ε-titanium(II) oxide by r2SCAN+U → log moment slope with log volume 5.24, hydrostatic bulk modulus 190 GPa
Ce₂NiB₁₀ (Pbam) by r2SCAN → log moment slope with log volume 4.36, hydrostatic bulk modulus 176 GPa
YMnSe₃ (Pnma) by r2SCAN → log moment slope with log volume 0.44, hydrostatic bulk modulus 72.4 GPa
VPd2Cu (I4/mmm) by r2SCAN → log moment slope with log volume 1.79, hydrostatic bulk modulus 173 GPa
MnCrN₂ (P6₃/mmc) by r2SCAN → log moment slope with log volume 1.47, hydrostatic bulk modulus 204 GPa
TiCuSi (P-62m) by r2SCAN → log moment slope with log volume 2.33, hydrostatic bulk modulus 151 GPa
Ni₃Te₄ (Fd3̄m) by r2SCAN → log moment slope with log volume 16.6, hydrostatic bulk modulus 81.6 GPa
Bi₂MnRhO₈ (Cmmm) by r2SCAN → log moment slope with log volume 0.48, hydrostatic bulk modulus 179 GPa
zeta phase FeZn₁₃ by r2SCAN → log moment slope with log volume 3.08, hydrostatic bulk modulus 81.5 GPa
TiV₃N₄ (Pm3̄m) by r2SCAN → log moment slope with log volume 1.09, hydrostatic bulk modulus 280 GPa
C14 TaCo2 (P63/mmc) by r2SCAN → log moment slope with log volume 2.63, hydrostatic bulk modulus 203 GPa
Zr4CoSn (P4/mcc) by r2SCAN → log moment slope with log volume 21.0, hydrostatic bulk modulus 110 GPa
AlRuIrO₆ (P3̄1c) by r2SCAN → log moment slope with log volume 1.70, hydrostatic bulk modulus 246 GPa
CaCo₂In₅ (Immm) by r2SCAN → log moment slope with log volume 2.88, hydrostatic bulk modulus 56.9 GPa
dicalcium ferrite (Ca₂Fe₂O₅) (Pbam) by r2SCAN+U → log moment slope with log volume 0.13, hydrostatic bulk modulus 122 GPa
La₂CoGa₄Sn₂ (I4/mmm) by r2SCAN → log moment slope with log volume 4.14, hydrostatic bulk modulus 69.4 GPa
Cr₈N (P4₂/mnm) by r2SCAN → log moment slope with log volume 1.99, hydrostatic bulk modulus 106 GPa
Sc₃MnIr₄ (P4/mmm) by r2SCAN → log moment slope with log volume 0.40, hydrostatic bulk modulus 185 GPa
ZrFe2SiP (I4mm) by r2SCAN → log moment slope with log volume 22.6, hydrostatic bulk modulus 143 GPa
Sc2Co5InB2 (P4/mbm) by r2SCAN → log moment slope with log volume 4.32, hydrostatic bulk modulus 169 GPa
Hf₆GaSn (Pm3̄) by r2SCAN → log moment slope with log volume -1.53, hydrostatic bulk modulus 115 GPa
Sc₃FeRu₄ (P4/mmm) by r2SCAN → log moment slope with log volume 0.98, hydrostatic bulk modulus 163 GPa
YbFe4Ge2 (P42/mnm) by r2SCAN → log moment slope with log volume 0.52, hydrostatic bulk modulus 113 GPa
Sc₉MgZr₂ (P4/mmm) by r2SCAN → log moment slope with log volume 1.80, hydrostatic bulk modulus 57.0 GPa
AgFeOSe (P4/nmm) by r2SCAN → log moment slope with log volume 0.14, hydrostatic bulk modulus 76.3 GPa
Sc₈RhGa₂ (C2/m) by r2SCAN → log moment slope with log volume 0.98, hydrostatic bulk modulus 73.1 GPa
WCoPt6 (C2/m) by r2SCAN → log moment slope with log volume 0.47, hydrostatic bulk modulus 266 GPa
Mo2FeCo3 (P63/mmc) by r2SCAN → log moment slope with log volume 1.12, hydrostatic bulk modulus 223 GPa
Zr₃Co₂CuAl₃ (P6̄2m) by r2SCAN → log moment slope with log volume 1.98, hydrostatic bulk modulus 137 GPa
NiPt2Zn (Cmmm) by r2SCAN → log moment slope with log volume 1.16, hydrostatic bulk modulus 214 GPa
CaLa₅Sn₃ (P6₃/mcm) by r2SCAN → log moment slope with log volume 1.10, hydrostatic bulk modulus 46.3 GPa
V₄SnC₂S (P6̄m2) by r2SCAN → log moment slope with log volume 6.83, hydrostatic bulk modulus 163 GPa